crystal	space group	theory	result
Ag₂Au₈Zn	C2/m	r²SCAN	L* value 91; a* 1; b* 33; chroma in the CIE L*a*b* colour space 33
Sc₆FeSb₂	P6̄2m	r²SCAN	ε″ (interband, 3 eV) 12; ε″ (interband, 5 eV) 7.7
LiMn₂I₆	P3̄1m	r²SCAN+U+rVV10	nearest-neighbour Mn–I distance 2.87 angstrom; nearest-neighbour Li–I distance 2.93 angstrom
Ca2Pt4Sn3Bi	P-4m2	r²SCAN	ε″ (interband, 3 eV) 7.1; ε″ (interband, 5 eV) 8.2
C15 HoRh₂	-	r²SCAN	compression modulus 172 GPa
Hf2Zr3	C2/c	r²SCAN	L* value 83; a* -2; b* 2; chroma in the CIE L*a*b* colour space 3
Ba₂Mg₂Sb₃	C2/m	r²SCAN+rVV10	energy above the hull (EAH) 0.0 meV per atom; E_coh 3.39 eV/atom; D_calc 4.80 g/cm³; SOC-corrected formation energy -1.035 eV/atom
CuC₁₀N₂H₈Cl₄	P1̄	r²SCAN+rVV10	energy above the hull (EAH) 285 meV per atom; E_coh 4.74 eV/atom; D_calc 1.95 g/cm³
Ca2CrHfO6	P21/c	r²SCAN+U	local magnetic moment on Cr 1.71 μ_B
Ca₂SiO₄	C2/c	r²SCAN	elastic tensor component C46 -6.2 GPa
RbNaTcBr6	P-31c	r²SCAN+rVV10	average Bader volume of Rb 29.4 Å³; average Bader volume of Na 9.5 Å³; average Bader volume of Tc 13.9 Å³; average Bader volume of Br 41.0 Å³
Rb₄U₃Si₄O₁₇	C2/m	r²SCAN+U	3p orbital population per Si atom (occupied states) 0.9; barycentre of the filled part of the Si 3p band referenced to the valence band edge Ev -6.27 eV; 2p orbital population per O atom (occupied states) 4.9; barycentre of the filled part of the O 2p band referenced to the valence band edge Ev -4.56 eV
Mn₄Rh₄Pt₅	I4/m	r²SCAN	Fermi-level density of states 0.85 per eV per atom
Sc₂Mn₂GeSiC	Cm	r²SCAN	local magnetic moment on Ge -0.03 μ_B; local magnetic moment on Si 0.03 μ_B
Ti5GaAl2	I4/mmm	r²SCAN	avg. Bader charge (Ti) 0.65 e; avg. Bader charge (Ga) -1.62 e; avg. Bader charge (Al) -0.81 e
MgTaCo₂	Fm3̄m	r²SCAN	avg. Bader charge (Mg) 1.58 e; avg. Bader charge (Ta) 0.76 e; avg. Bader charge (Co) -1.17 e